Calculated properties

[transition-state theory on PBEsol with r2SCAN+rVV10's prefactor] single Ag adatom on 1.5% biaxially tensile-strained Mo(110) (remark: not checked against measurements): adatom hop rate per path along the easy diffusion direction at 25 °C = 3.1e+08 s⁻¹, adatom hop rate per path along the easy diffusion direction at 100 °C = 1.4e+09 s⁻¹, adatom hop rate per path along the easy diffusion direction at 250 °C = 8.2e+09 s⁻¹, adatom hop rate per path along the easy diffusion direction at 400 °C = 2.1e+10 s⁻¹